compound & symmetry & functional & remark & result \\
\hline
beta-K2SO4-type Ba$_{2}$SiO$_{4}$ & - & DFT-r2SCAN & - & net magnetization 0.00 μ_B/atom \\
Rh$_{6}$Sn$_{5}$B$_{2}$ & P-62m, hexagonal & DFT-r2SCAN & - & heat of formation -0.47 eV/atom \\
SrNiCuAs2 & I-4m2 & DFT-r2SCAN & - & V/N 18.4 A^3/atom \\
BeBr2 & P3m1 & rev-vdW-DF2 & - & net magnetization 0.00 μ_B/atom \\
Cu4TeS3 & R-3m & r²SCAN+rVV10, from the Fermi surface & - & ⟨ω$_{p}$⟩ 3.86 eV \\
Rb$_{2}$KTbF$_{6}$ & R3, rhombohedral & PBEsol, for one domain at 0 K & - & abs(d$_{33}$) 50.6 pC/N \\
CrSCl & I4$_{1}$md, tetragonal & r²SCAN+rVV10 & - & D$_{calc}$ 3.32 g/cm³; formation energy ΔE$_{cp}$ relative to the most competing phases 285 meV per atom; crystal binding energy relative to isolated atoms 3.72 eV/atom; N(E$_{F}$) 0.53 per eV per atom \\
AlNb(CN$_{2}$)$_{4}$ & P2/c, monoclinic & r²SCAN+D4 & - & net magnetization 0.00 μ_B/atom \\
Li$_{2}$CuP$_{2}$ & I-4m2, tetragonal & DFT-r2SCAN & - & r2SCAN resistivity of a square wire of width 8 nm at 300 K 28.8 micro-ohm cm; weight resistivity due to phonon scattering (T = 300 K) 40.1 μΩ cm g/cm³ \\
LiAsTe$_{2}$ & Cc, monoclinic & DFT-r2SCAN & - & heat of formation -0.42 eV/atom \\
YCuTe$_{2}$ & P3m1, trigonal & a calculation of effective masses (r²SCAN on HSE06's structure, without spin-orbit coupling) & - & minimum eigenvalue of the hole effective-mass tensor 0.30 m₀; highest hole effective mass in any crystal direction 0.71 m₀; valence-band DOS effective mass 1.25 m₀; energy separation between the highest and second-highest valence bands at the VBM k-point 0.01 eV; smallest energy separation to the next band among states near the valence band maximum 0.00 eV \\
ReCuAl & P4/nmm & r²SCAN+rVV10 & - & heat of formation -0.27 eV/atom \\
antiperovskite Ce$_{3}$InN & - & DFT-r2SCAN & - & D$_{calc}$ 7.33 g/cm³; formation energy ΔE$_{cp}$ relative to the most competing phases -79 meV per atom; crystal binding energy relative to isolated atoms 4.83 eV/atom; N(E$_{F}$) 0.85 per eV per atom \\
BaCdCl$_{4}$ & I4$_{1}$/a, tetragonal & r²SCAN+D3 & - & net magnetization 0.00 μ_B/atom \\
Ba$_{3}$Ti$_{2}$O$_{7}$ & I4/mmm, tetragonal & r²SCAN with independent particles and HSE06's gap, at 589 nm & - & birefringence at 589 nm (if below the direct band gap) 0.043; n at 589 nm (for ħω < direct E$_{g}$) 2.26 \\
Li2ZnF4 & C2/m & DFT-r2SCAN & without LO-TO splitting & highest-frequency Γ mode without LO–TO splitting 578 cm^-1 \\